Relaxed structures from a DFT study of F on O's site in Sc2O3 (Ia-3)

They can include metastable forms and reference structures, such as a clean host or a free molecule. Learned potentials proposed many of the starting structures, and made any amorphous part.

A periodic cell (FO95Sc64, charge -1), relaxed in HSE06:
160
Lattice="9.8337 0 -9.8337 -9.8337 -9.8337 0 -9.8337 0 -9.8337" pbc="T T T"
O -1.392 -1.302 -18.667
O -3.974 -3.53 -18.405
O -6.202 -5.854 -18.279
Sc -11.995 -9.804 -17.224
Sc -2.808 -4.937 -17.211
Sc -9.827 -7.374 -16.863
Sc -4.907 -2.459 -16.869
O -8.549 -8.897 -16.12
O -6.201 -3.944 -16.141
F -0.79 -1.35 -16.085
O -3.583 -0.96 -16.1
O -5.858 -8.443 -16.037
O -3.949 -6.311 -16.039
O -3.512 -3.635 -15.783
O -11.229 -8.568 -15.691
O -8.442 -6.208 -15.691
Sc -7.375 -2.804 -14.759
Sc -9.825 -9.755 -14.669
Sc -7.344 -7.702 -14.749
Sc -2.458 -7.039 -14.748
Sc -4.816 -4.817 -14.638
Sc -2.691 -2.279 -14.475
O -1.243 -3.599 -13.914
O -3.526 -8.576 -13.812
O -13.362 -8.492 -13.814
O -6.305 -6.206 -13.779
O 1.375 -1.267 -13.819
O -10.776 -6.31 -13.456
O -0.943 -6.284 -13.475
O -5.962 -3.517 -13.455
O -6.216 -8.902 -13.366
O -8.894 -8.429 -13.447
O -8.576 -3.984 -13.359
O 1.33 -3.966 -13.375
O -4.122 -1.212 -13.406
O -1.333 -0.946 -13.395
O -3.626 -5.959 -13.341
Sc 0.001 -2.454 -12.67
Sc -4.925 -7.379 -12.633
Sc -2.214 -4.754 -12.416
Sc -12.674 -9.819 -12.288
Sc -11.94 -4.91 -12.297
Sc -7.039 -4.915 -12.29
Sc 2.115 0 -12.278
Sc 7.022 -0.001 -12.291
Sc -4.754 -2.6 -12.03
Sc -9.847 -7.37 -11.923
Sc -0.03 -7.34 -11.942
Sc 4.923 -2.462 -11.936
O -11.126 -8.894 -11.223
O -1.298 -8.9 -11.22
O -8.557 -5.868 -11.222
O 1.297 -5.848 -11.229
O -0.944 -3.507 -11.151
O -6.236 -0.891 -11.195
O 3.631 -0.939 -11.225
O -3.978 -8.453 -11.116
O -13.815 -8.444 -11.124
O -5.876 -6.32 -11.103
O -3.605 -4.086 -11.055
O -10.777 -3.529 -11.127
O -8.908 -1.385 -11.128
O 0.952 -1.384 -11.132
O -8.448 -8.546 -10.774
O -11.232 -6.212 -10.776
O -6.292 -3.639 -10.775
O 3.534 -3.621 -10.775
O -3.511 -1.315 -10.772
O 6.313 -1.294 -10.765
O -1.368 -6.226 -10.737
Sc -0.022 -4.924 -9.864
Sc -7.325 -2.093 -9.884
Sc -4.927 -0.027 -9.854
Sc 0.001 -9.824 -9.837
Sc -12.304 -7.741 -9.828
Sc -2.451 -7.7 -9.849
Sc -7.378 -7.031 -9.833
Sc 2.455 -7.022 -9.831
Sc -14.75 -4.92 -9.834
Sc -9.84 -4.935 -9.848
Sc -4.937 -4.917 -9.798
Sc -12.295 -2.815 -9.83
Sc -2.459 -2.83 -9.823
Sc 2.457 -2.11 -9.831
Sc -0.007 -0.012 -9.837
Sc 4.914 0 -9.838
O -16.141 -8.54 -8.882
O -6.303 -8.548 -8.901
O -13.366 -6.216 -8.905
O -3.539 -6.223 -8.858
O -8.437 -3.635 -8.925
O 1.392 -3.623 -8.894
O -1.379 -1.295 -8.884
O 3.979 -1.387 -8.551
O -10.772 -8.451 -8.547
O -0.952 -8.447 -8.537
O -8.902 -6.307 -8.549
O 0.947 -6.306 -8.54
O -11.11 -3.987 -8.462
O -3.982 -3.532 -8.492
O -5.852 -1.39 -8.534
O -8.531 -0.947 -8.461
O -13.455 -8.895 -8.442
O -3.633 -8.904 -8.431
O -6.227 -5.88 -8.416
O -1.29 -3.982 -8.443
O 1.294 -0.941 -8.449
Sc -9.763 -2.516 -7.818
Sc -14.742 -7.369 -7.716
Sc -4.927 -7.369 -7.722
Sc 0.002 -2.467 -7.731
Sc -16.856 -9.831 -7.378
Sc -7.725 -4.928 -7.376
Sc -2.814 -4.918 -7.37
Sc 2.124 -4.906 -7.369
Sc -2.104 -0.005 -7.375
Sc 2.809 0.001 -7.376
Sc -9.835 -7.382 -7.028
Sc -4.914 -2.456 -7.011
O -8.546 -8.898 -6.305
O -11.108 -5.871 -6.321
O -1.289 -5.871 -6.307
O -6.213 -3.974 -6.3
O -3.624 -0.941 -6.299
O -5.88 -8.42 -6.222
O -3.981 -6.302 -6.198
O -8.886 -3.505 -6.244
O 0.932 -3.536 -6.212
O -0.939 -1.395 -6.206
O -11.22 -8.553 -5.864
O -8.424 -6.21 -5.881
O -6.308 -1.287 -5.854
O 3.534 -1.271 -5.874
O -3.528 -3.625 -5.84
Sc -9.832 -9.832 -4.911
Sc -4.912 -9.794 -4.937
Sc -7.383 -7.724 -4.912
Sc -2.463 -7.01 -4.913
Sc -9.812 -4.936 -4.918
Sc -4.918 -4.909 -4.912
Sc 0.003 -4.915 -4.918
Sc -7.372 -2.805 -4.923
Sc -2.456 -2.104 -4.914
Sc -4.914 -0.002 -4.911
O -6.307 -6.193 -3.977
O -1.395 -3.627 -3.979
O 1.383 -1.286 -3.977
O -8.907 -8.436 -3.628
O -5.848 -3.515 -3.626
O -3.977 -1.395 -3.619
O -6.223 -8.854 -3.537
O -3.626 -5.838 -3.528
O -1.295 -0.943 -3.528
Sc -4.924 -7.366 -2.814
Sc 0.001 -2.456 -2.815
Sc -7.721 -9.826 -2.453
Sc -7.017 -4.909 -2.458
O -3.621 -3.975 -1.393
O -5.858 -6.302 -1.291
O -8.463 -8.531 -0.933

A periodic cell (FO95Sc64, net moment 1 μB), relaxed in HSE06:
160
Lattice="9.8337 0 -9.8337 -9.8337 -9.8337 0 -9.8337 0 -9.8337" pbc="T T T"
O -1.39 -1.29 -18.729
O -3.989 -3.548 -18.387
O -6.187 -5.85 -18.295
Sc -2.798 -4.913 -17.187
Sc -2.104 0 -17.212
Sc -9.826 -7.376 -16.853
Sc -4.919 -2.459 -16.856
O -8.538 -8.894 -16.134
O -6.204 -3.98 -16.139
O -3.627 -0.944 -16.143
O -5.856 -8.445 -16.037
O -3.978 -6.304 -16.047
O -0.941 -1.387 -16.042
O -11.217 -8.543 -15.692
O -8.433 -6.209 -15.686
O -3.528 -3.626 -15.696
Sc -2.458 -7.029 -14.752
Sc -9.826 -4.92 -14.752
Sc -0.001 -0.001 -14.751
Sc -7.377 -7.731 -14.743
Sc -4.917 -4.922 -14.747
Sc -7.373 -2.82 -14.747
Sc -2.458 -2.107 -14.749
O -13.359 -8.544 -13.815
O -3.529 -8.548 -13.81
O -6.305 -6.215 -13.808
O -1.396 -3.625 -13.802
O 1.387 -1.281 -13.804
O -8.89 -8.447 -13.455
O -10.758 -6.304 -13.458
O -0.982 -6.311 -13.462
O -5.856 -3.534 -13.458
O -3.979 -1.388 -13.458
O -6.206 -8.903 -13.353
O -3.638 -5.859 -13.362
O -8.54 -3.987 -13.362
O 1.271 -3.933 -13.365
O -1.297 -0.935 -13.365
Sc -4.916 -7.376 -12.643
Sc -0.016 -2.456 -12.644
Sc -2.785 -9.817 -12.29
Sc -11.929 -4.92 -12.297
Sc -7.02 -4.92 -12.289
Sc -2.114 -4.917 -12.291
Sc -2.818 -0.006 -12.3
Sc 2.104 -0.005 -12.295
Sc 0.077 -7.318 -11.982
Sc 4.955 -2.435 -11.997
Sc -9.826 -7.371 -11.94
Sc -4.921 -2.46 -11.938
O -11.128 -8.892 -11.228
O -1.286 -8.892 -11.224
O -8.543 -5.856 -11.221
O -3.63 -3.973 -11.221
O 3.618 -1.008 -11.224
O -6.211 -0.947 -11.216
O -3.977 -8.45 -11.128
O -13.81 -8.443 -11.126
O -5.858 -6.307 -11.125
O 1.294 -5.803 -11.129
O -10.789 -3.529 -11.123
O -0.949 -3.52 -11.118
O -8.898 -1.39 -11.124
O 0.93 -1.377 -11.113
O -8.443 -8.543 -10.774
O -11.226 -6.211 -10.775
O -1.379 -6.199 -10.776
O -6.308 -3.627 -10.772
O -3.532 -1.288 -10.773
O 6.309 -1.292 -10.789
F 3.528 -3.615 -10.672
Sc -9.852 -9.819 -9.839
Sc -0.001 -9.817 -9.846
Sc -12.284 -7.743 -9.844
Sc -2.441 -7.724 -9.848
Sc -7.373 -7.021 -9.831
Sc 2.46 -7.007 -9.829
Sc -14.673 -5 -9.821
Sc -9.833 -4.917 -9.829
Sc -4.915 -4.92 -9.831
Sc -0.013 -4.914 -9.82
Sc -12.292 -2.807 -9.832
Sc -2.464 -2.807 -9.835
Sc -7.379 -2.105 -9.832
Sc 2.399 -2.023 -9.77
Sc -4.925 0 -9.838
Sc 4.926 0.001 -9.834
O -16.137 -8.537 -8.884
O -6.299 -8.544 -8.901
O -13.349 -6.22 -8.896
O -3.523 -6.209 -8.9
O -8.451 -3.624 -8.895
O 1.411 -3.599 -8.899
O -1.389 -1.286 -8.897
O -8.896 -6.305 -8.554
O -3.621 -8.9 -8.456
O -10.779 -8.443 -8.549
O -0.935 -8.441 -8.542
O 0.951 -6.294 -8.518
O -3.977 -3.529 -8.543
O -5.858 -1.385 -8.539
O 3.968 -1.381 -8.537
O -13.461 -8.893 -8.447
O -6.205 -5.858 -8.444
O -11.131 -3.973 -8.444
O -1.289 -3.961 -8.433
O -8.542 -0.938 -8.446
O 1.285 -0.916 -8.44
Sc -14.75 -7.391 -7.717
Sc -4.913 -7.377 -7.721
Sc -9.829 -2.459 -7.722
Sc -0.011 -2.459 -7.723
Sc -7.723 -4.913 -7.372
Sc -2.806 -4.92 -7.381
Sc 2.113 -4.913 -7.371
Sc -7.026 -0.003 -7.375
Sc -2.11 0.001 -7.376
Sc -7.011 -9.801 -7.343
Sc -9.833 -7.375 -7.028
Sc -4.916 -2.456 -7.024
O -8.548 -8.892 -6.3
O -11.125 -5.867 -6.304
O -1.279 -5.858 -6.307
O -6.196 -3.965 -6.294
O -3.627 -0.935 -6.303
O -5.848 -8.452 -6.212
O -3.949 -6.3 -6.217
O -8.881 -3.526 -6.205
O 0.945 -3.533 -6.215
O -0.952 -1.404 -6.221
O -11.228 -8.552 -5.868
O -8.446 -6.207 -5.9
O -3.509 -3.615 -5.872
O -6.303 -1.288 -5.851
O 3.529 -1.297 -5.855
Sc -14.75 -9.828 -4.922
Sc -4.931 -9.825 -4.922
Sc -2.445 -7.021 -4.923
Sc -9.804 -4.955 -4.883
Sc -4.879 -4.903 -4.918
Sc -7.375 -2.805 -4.909
Sc -2.447 -2.109 -4.928
Sc 0 -0.02 -4.926
Sc -7.441 -7.699 -4.843
O -6.174 -6.254 -4.096
O -1.385 -3.631 -3.979
O 1.387 -1.322 -3.98
O -8.954 -8.545 -3.621
O -5.885 -3.571 -3.575
O -3.979 -1.4 -3.632
O -6.22 -8.895 -3.515
O -3.588 -5.856 -3.529
O -1.298 -0.96 -3.536
Sc -4.893 -7.384 -2.834
Sc 0.001 -2.464 -2.813
Sc -7.147 -5.142 -2.655
Sc 2.095 -0.011 -2.459
O -3.659 -3.974 -1.395
O -5.869 -6.275 -1.332
O -8.429 -8.527 -0.945

A periodic cell (FO95Sc64, charge +1), relaxed in HSE06:
160
Lattice="9.8337 0 -9.8337 -9.8337 -9.8337 0 -9.8337 0 -9.8337" pbc="T T T"
Sc -4.918 -4.92 -19.663
O -1.39 -1.286 -18.744
O -3.975 -3.531 -18.375
O -6.208 -5.857 -18.28
Sc -11.942 -9.822 -17.205
Sc -2.815 -4.914 -17.206
Sc -9.832 -7.373 -16.857
Sc -4.919 -2.458 -16.855
O -8.541 -8.895 -16.139
O -6.209 -3.975 -16.137
O -0.914 -1.417 -16.059
O -3.612 -0.944 -16.135
O -5.857 -8.445 -16.044
O -3.974 -6.305 -16.043
O -11.221 -8.553 -15.691
O -8.448 -6.21 -15.692
O -3.53 -3.627 -15.689
Sc -7.375 -7.727 -14.75
Sc -2.483 -7.032 -14.759
Sc -7.377 -2.81 -14.751
Sc -2.46 -2.114 -14.752
Sc -4.914 -0.003 -14.75
Sc 0.007 0.001 -14.752
Sc -0.038 -5.009 -14.665
Sc -4.923 -4.915 -14.748
O -13.36 -8.544 -13.809
O -3.53 -8.542 -13.81
O -6.306 -6.209 -13.808
O -1.376 -3.646 -13.815
O 1.398 -1.301 -13.813
O -8.895 -8.454 -13.461
O -10.776 -6.307 -13.458
O -5.859 -3.529 -13.455
O -3.972 -1.394 -13.46
O -6.209 -8.893 -13.363
O -0.947 -6.323 -13.449
O -3.625 -5.86 -13.362
O -8.544 -3.974 -13.363
O 1.307 -3.98 -13.407
O -1.286 -0.954 -13.372
Sc -4.92 -7.377 -12.643
Sc 0.002 -2.462 -12.649
Sc -7.726 -9.832 -12.289
Sc -11.934 -4.919 -12.295
Sc -7.025 -4.915 -12.295
Sc -2.122 -4.917 -12.273
Sc -2.808 -0.004 -12.293
Sc 7.023 -0.001 -12.293
Sc -9.837 -7.378 -11.942
Sc 0.006 -7.384 -11.925
Sc -4.922 -2.454 -11.939
Sc 4.93 -2.451 -11.921
O -11.125 -8.895 -11.225
O -1.289 -8.891 -11.223
O -8.541 -5.857 -11.22
O 1.291 -5.85 -11.228
O -3.63 -3.976 -11.22
O -6.212 -0.942 -11.219
O 3.627 -0.941 -11.22
O -13.809 -8.448 -11.127
O -3.975 -8.448 -11.125
O -5.857 -6.306 -11.125
O -10.766 -3.534 -11.121
O -0.945 -3.529 -11.13
O -8.892 -1.39 -11.123
O 0.941 -1.392 -11.13
O -8.444 -8.546 -10.78
O -11.215 -6.208 -10.768
O -1.39 -6.208 -10.775
O -6.313 -3.628 -10.764
O 3.531 -3.626 -10.776
O -3.531 -1.292 -10.775
O 6.309 -1.294 -10.771
Sc -7.371 -7.042 -9.856
Sc -14.748 -9.832 -9.835
Sc -12.292 -7.73 -9.834
Sc -2.459 -7.728 -9.835
Sc 2.462 -7.018 -9.828
Sc -9.833 -4.925 -9.837
Sc -4.907 -4.916 -9.844
Sc -0.002 -4.913 -9.829
Sc -12.305 -2.825 -9.846
Sc -2.459 -2.806 -9.83
Sc -7.37 -2.104 -9.831
Sc 2.458 -2.106 -9.831
Sc -0.002 -0.004 -9.835
Sc 4.916 -0.002 -9.833
O -16.14 -8.54 -8.893
O -6.298 -8.543 -8.894
O -13.359 -6.208 -8.891
O -3.53 -6.211 -8.893
O 1.386 -3.624 -8.893
O -1.388 -1.29 -8.894
O -8.444 -3.622 -8.82
O -8.878 -6.317 -8.55
O -10.772 -8.443 -8.543
O -0.941 -8.445 -8.543
O 0.94 -6.304 -8.544
O -3.984 -3.531 -8.541
O -5.865 -1.384 -8.537
O 3.977 -1.388 -8.541
O -8.55 -0.931 -8.454
O -13.459 -8.893 -8.448
O -3.62 -8.897 -8.443
O -6.201 -5.866 -8.445
O -11.124 -3.967 -8.445
O -1.296 -3.974 -8.446
O 1.292 -0.938 -8.445
Sc -9.893 -2.393 -7.814
Sc -14.749 -7.375 -7.731
Sc -4.904 -7.392 -7.728
Sc 0 -2.457 -7.726
Sc -16.854 -9.822 -7.376
Sc -7.673 -4.981 -7.427
Sc -2.812 -4.917 -7.377
Sc 2.104 -4.915 -7.374
Sc -2.106 -0.001 -7.377
Sc 2.811 0 -7.375
Sc -9.838 -7.379 -7.027
Sc -4.919 -2.453 -7.025
O -8.542 -8.873 -6.305
O -1.296 -5.863 -6.305
O -11.117 -5.843 -6.289
O -6.269 -3.959 -6.283
O -3.627 -0.944 -6.308
O -5.856 -8.445 -6.209
O -3.981 -6.306 -6.209
F -8.936 -3.488 -6.189
O 0.939 -3.529 -6.209
O -0.942 -1.384 -6.208
O -11.224 -8.535 -5.862
O -8.443 -6.165 -5.866
O -3.549 -3.627 -5.859
O 3.532 -1.29 -5.858
O -6.3 -1.288 -5.847
Sc -14.744 -9.825 -4.917
Sc -9.837 -9.83 -4.917
Sc -7.369 -7.725 -4.916
Sc -2.455 -7.026 -4.915
Sc -4.908 -4.934 -4.92
Sc 0 -4.916 -4.919
Sc -2.461 -2.106 -4.917
Sc -7.277 -2.784 -4.83
O -6.304 -6.206 -3.975
O -1.392 -3.625 -3.976
O 1.386 -1.287 -3.978
O -8.891 -8.436 -3.626
O -5.837 -3.522 -3.613
O -3.978 -1.385 -3.622
O -6.209 -8.892 -3.534
O -3.626 -5.857 -3.533
O -1.293 -0.938 -3.531
Sc -4.913 -7.381 -2.811
Sc 0 -2.457 -2.813
Sc 2.108 -0.002 -2.465
Sc -7.018 -4.929 -2.446
O -3.62 -3.979 -1.385
O -5.858 -6.305 -1.292
O -8.443 -8.538 -0.943
Sc -9.826 -9.812 -0.016

A periodic cell (FO95Sc64, charge +1), relaxed in HSE06:
160
Lattice="9.8337 0 -9.8337 -9.8337 -9.8337 0 -9.8337 0 -9.8337" pbc="T T T"
O -1.391 -1.292 -18.729
O -3.99 -3.546 -18.384
O -6.188 -5.853 -18.292
Sc -2.802 -4.909 -17.185
Sc -2.104 0 -17.209
Sc -9.83 -7.375 -16.859
Sc -4.92 -2.462 -16.853
O -8.541 -8.893 -16.136
O -6.207 -3.979 -16.138
O -3.626 -0.944 -16.142
O -5.858 -8.449 -16.038
O -3.974 -6.306 -16.043
O -0.941 -1.387 -16.043
O -11.219 -8.541 -15.692
O -8.44 -6.208 -15.696
O -3.528 -3.625 -15.693
Sc -2.459 -2.103 -14.752
Sc -4.914 -0.005 -14.75
Sc -0.002 0 -14.753
Sc -7.38 -7.729 -14.746
Sc -2.457 -7.025 -14.748
Sc -4.919 -4.921 -14.745
Sc -7.375 -2.814 -14.749
O -13.362 -8.542 -13.81
O -3.527 -8.543 -13.811
O -6.305 -6.213 -13.808
O -1.389 -3.624 -13.811
O 1.384 -1.298 -13.803
O -8.891 -8.449 -13.456
O -10.776 -6.301 -13.459
O -0.94 -6.305 -13.459
O -5.858 -3.531 -13.459
O -3.977 -1.388 -13.459
O -6.206 -8.904 -13.354
O -3.625 -5.86 -13.362
O -8.544 -3.977 -13.366
O 1.288 -3.987 -13.368
O -1.294 -0.941 -13.361
Sc -4.918 -7.373 -12.643
Sc -0.011 -2.458 -12.648
Sc -2.792 -9.813 -12.297
Sc -11.942 -4.918 -12.298
Sc -7.024 -4.917 -12.291
Sc -2.107 -4.917 -12.293
Sc -2.816 -0.006 -12.296
Sc 2.104 -0.003 -12.298
Sc 4.981 -2.408 -11.994
Sc -9.832 -7.37 -11.942
Sc -0.002 -7.379 -11.942
Sc -4.919 -2.461 -11.938
O -11.13 -8.891 -11.225
O -1.288 -8.889 -11.224
O -8.547 -5.857 -11.22
O 1.301 -5.856 -11.232
O -3.624 -3.976 -11.22
O 3.622 -1.014 -11.224
O -6.21 -0.941 -11.22
O -13.817 -8.44 -11.125
O -3.977 -8.448 -11.126
O -5.86 -6.305 -11.124
O -10.794 -3.529 -11.126
O -0.939 -3.529 -11.127
O -8.896 -1.389 -11.126
O 0.93 -1.381 -11.118
O -8.445 -8.545 -10.776
O -11.232 -6.208 -10.777
O -1.38 -6.207 -10.773
O -6.305 -3.626 -10.773
O -3.53 -1.29 -10.774
O 6.317 -1.284 -10.79
F 3.489 -3.645 -10.732
Sc -9.855 -9.818 -9.842
Sc -4.909 -9.831 -9.835
Sc -12.283 -7.743 -9.841
Sc -2.456 -7.726 -9.831
Sc -7.377 -7.021 -9.834
Sc 2.462 -7.02 -9.835
Sc -14.658 -5.003 -9.796
Sc -9.837 -4.917 -9.831
Sc -4.918 -4.916 -9.834
Sc -0.001 -4.916 -9.842
Sc -12.289 -2.807 -9.83
Sc -2.461 -2.811 -9.836
Sc -7.377 -2.108 -9.834
Sc 2.393 -2.02 -9.775
Sc -9.829 0.001 -9.832
Sc -4.921 -0.005 -9.832
O -16.139 -8.538 -8.889
O -6.3 -8.547 -8.902
O -13.345 -6.219 -8.887
O -3.526 -6.21 -8.892
O -8.45 -3.626 -8.892
O 1.417 -3.609 -8.921
O -1.388 -1.291 -8.893
O -3.626 -8.9 -8.453
O -10.777 -8.444 -8.545
O -0.939 -8.443 -8.543
O -8.895 -6.303 -8.54
O 0.954 -6.296 -8.548
O -3.971 -3.53 -8.538
O -5.86 -1.389 -8.538
O 3.967 -1.39 -8.544
O -13.46 -8.893 -8.444
O -6.209 -5.859 -8.442
O -11.133 -3.972 -8.444
O -1.28 -3.977 -8.447
O -8.543 -0.94 -8.446
O 1.286 -0.924 -8.444
Sc -14.75 -7.395 -7.712
Sc -4.914 -7.373 -7.733
Sc -9.833 -2.457 -7.728
Sc -0.012 -2.463 -7.726
Sc -7.009 -9.821 -7.362
Sc -7.728 -4.918 -7.374
Sc -2.808 -4.919 -7.379
Sc 2.114 -4.916 -7.374
Sc -7.028 -0.004 -7.375
Sc -2.106 0.001 -7.375
Sc -9.833 -7.375 -7.023
Sc -4.917 -2.457 -7.022
O -8.54 -8.897 -6.309
O -11.125 -5.858 -6.304
O -1.29 -5.859 -6.307
O -6.206 -3.975 -6.285
O -3.623 -0.941 -6.304
O -5.855 -8.449 -6.214
O -3.977 -6.301 -6.208
O -8.89 -3.526 -6.207
O 0.944 -3.533 -6.222
O -0.937 -1.392 -6.214
O -11.219 -8.543 -5.86
O -8.448 -6.212 -5.856
O -3.528 -3.625 -5.853
O 3.531 -1.294 -5.859
O -6.303 -1.293 -5.85
Sc -14.751 -9.824 -4.927
Sc -7.383 -7.747 -4.93
Sc -2.453 -7.023 -4.921
Sc -9.842 -4.917 -4.924
Sc -4.899 -4.915 -4.926
Sc 0.003 -4.918 -4.92
Sc -7.38 -2.81 -4.915
Sc -2.442 -2.106 -4.93
Sc 0.002 -0.001 -4.916
O -6.312 -6.222 -3.997
O -1.389 -3.626 -3.978
O 1.388 -1.294 -3.977
O -8.892 -8.448 -3.628
O -5.874 -3.552 -3.565
O -3.967 -1.389 -3.633
O -6.207 -8.892 -3.531
O -3.628 -5.859 -3.53
O -1.29 -0.94 -3.536
Sc -4.905 -7.389 -2.816
Sc 0.001 -2.459 -2.811
Sc -7.05 -5.004 -2.557
Sc 2.107 -0.003 -2.458
O -3.669 -3.968 -1.391
O -5.854 -6.261 -1.308
O -8.442 -8.538 -0.942

A periodic cell (FO95Sc64, net moment 1 μB), relaxed in HSE06:
160
Lattice="9.8337 0 -9.8337 -9.8337 -9.8337 0 -9.8337 0 -9.8337" pbc="T T T"
O -1.39 -1.298 -18.661
O -3.97 -3.53 -18.388
O -6.208 -5.857 -18.281
Sc -11.996 -9.795 -17.233
Sc -2.81 -4.932 -17.212
Sc -9.832 -7.375 -16.861
Sc -4.909 -2.458 -16.863
O -8.554 -8.906 -16.12
O -6.205 -3.963 -16.142
F -0.839 -1.389 -16.053
O -3.575 -0.968 -16.097
O -5.862 -8.445 -16.042
O -3.968 -6.312 -16.043
O -11.229 -8.575 -15.694
O -8.443 -6.214 -15.695
O -3.531 -3.645 -15.736
Sc -7.353 -7.715 -14.755
Sc -2.457 -7.031 -14.751
Sc -9.829 -4.916 -14.751
Sc -7.371 -2.806 -14.755
Sc -9.82 -9.756 -14.669
Sc -4.882 -4.886 -14.712
Sc -2.654 -2.229 -14.526
O -1.295 -3.623 -13.865
O -3.528 -8.555 -13.809
O -13.362 -8.505 -13.812
O -6.304 -6.208 -13.802
O 1.373 -1.27 -13.818
O -10.774 -6.309 -13.458
O -0.942 -6.295 -13.469
O -5.9 -3.528 -13.461
O -6.213 -8.894 -13.364
O -8.896 -8.432 -13.449
O -3.628 -5.899 -13.357
O -8.553 -3.979 -13.363
O 1.316 -3.966 -13.374
O -4.095 -1.257 -13.414
O -1.331 -0.952 -13.393
Sc 0.005 -2.457 -12.661
Sc -4.918 -7.375 -12.639
Sc -2.148 -4.84 -12.35
Sc -12.667 -9.81 -12.285
Sc -11.939 -4.909 -12.297
Sc -7.028 -4.916 -12.293
Sc 2.118 0 -12.277
Sc 7.025 0.001 -12.292
Sc -4.843 -2.524 -11.969
Sc -9.843 -7.367 -11.925
Sc -0.014 -7.357 -11.944
Sc 4.924 -2.46 -11.938
O -11.126 -8.893 -11.225
O -1.294 -8.893 -11.218
O -8.549 -5.863 -11.225
O 1.292 -5.852 -11.227
O -6.212 -0.931 -11.216
O 3.631 -0.938 -11.223
O -13.815 -8.442 -11.124
O -3.976 -8.446 -11.12
O -5.868 -6.311 -11.117
O -3.621 -4.037 -11.123
O -10.774 -3.526 -11.125
O -0.945 -3.512 -11.141
O -8.901 -1.383 -11.124
O 0.95 -1.386 -11.132
O -8.447 -8.544 -10.776
O -11.228 -6.211 -10.776
O -1.39 -6.203 -10.776
O -6.3 -3.631 -10.776
O 3.534 -3.621 -10.774
O -3.515 -1.303 -10.773
O 6.315 -1.289 -10.765
Sc -2.456 -7.702 -9.851
Sc -0.012 -4.918 -9.851
Sc -7.343 -2.094 -9.866
Sc -4.922 -9.833 -9.84
Sc 0 -9.825 -9.835
Sc -12.299 -7.735 -9.828
Sc -7.376 -7.027 -9.835
Sc 2.456 -7.021 -9.834
Sc -9.839 -4.935 -9.849
Sc -4.925 -4.917 -9.814
Sc -12.295 -2.813 -9.83
Sc -2.459 -2.821 -9.823
Sc 2.459 -2.109 -9.831
Sc -4.921 -0.014 -9.843
Sc -0.004 -0.008 -9.835
O -16.142 -8.544 -8.89
O -6.303 -8.544 -8.9
O -13.365 -6.214 -8.899
O -3.535 -6.215 -8.875
O -8.439 -3.632 -8.918
O 1.389 -3.625 -8.897
O -1.382 -1.294 -8.887
O -10.773 -8.449 -8.546
O -0.955 -8.441 -8.543
O -8.897 -6.306 -8.548
O 0.939 -6.307 -8.544
O -11.113 -3.986 -8.458
O -3.98 -3.53 -8.512
O -5.855 -1.388 -8.538
O 3.983 -1.386 -8.547
O -8.537 -0.948 -8.453
O -13.458 -8.896 -8.446
O -3.632 -8.896 -8.435
O -6.22 -5.868 -8.43
O -1.29 -3.981 -8.445
O 1.295 -0.941 -8.449
Sc -9.77 -2.518 -7.811
Sc -14.749 -7.375 -7.727
Sc -4.928 -7.363 -7.725
Sc 0.002 -2.462 -7.729
Sc -7.024 -9.832 -7.378
Sc -7.723 -4.928 -7.375
Sc -2.812 -4.916 -7.37
Sc 2.112 -4.913 -7.376
Sc -7.022 -0.001 -7.375
Sc -2.104 -0.004 -7.375
Sc -9.835 -7.38 -7.028
Sc -4.913 -2.456 -7.015
O -8.543 -8.894 -6.305
O -11.117 -5.865 -6.314
O -1.289 -5.872 -6.306
O -6.215 -3.972 -6.302
O -3.624 -0.939 -6.3
O -5.871 -8.426 -6.219
O -3.979 -6.302 -6.204
O -8.899 -3.506 -6.235
O 0.939 -3.534 -6.21
O -0.939 -1.391 -6.207
O -11.22 -8.547 -5.861
O -8.432 -6.206 -5.873
O -6.305 -1.287 -5.854
O 3.539 -1.279 -5.87
O -3.528 -3.623 -5.848
Sc -9.831 -9.832 -4.915
Sc -4.918 -9.796 -4.931
Sc -7.381 -7.722 -4.914
Sc -2.463 -7.012 -4.914
Sc -9.82 -4.929 -4.92
Sc -4.918 -4.909 -4.914
Sc -7.371 -2.804 -4.921
Sc -2.455 -2.103 -4.915
Sc -4.913 0 -4.912
O -6.307 -6.196 -3.977
O -1.387 -3.626 -3.978
O 1.39 -1.288 -3.976
O -8.899 -8.44 -3.626
O -5.852 -3.516 -3.626
O -3.974 -1.388 -3.62
O -6.217 -8.866 -3.535
O -3.624 -5.841 -3.53
O -1.291 -0.941 -3.527
Sc -4.923 -7.362 -2.813
Sc 0.003 -2.456 -2.814
Sc -7.721 -9.83 -2.458
Sc -7.019 -4.909 -2.459
O -3.621 -3.973 -1.388
O -5.859 -6.3 -1.292
O -8.455 -8.538 -0.935
Sc -4.917 -4.918 0
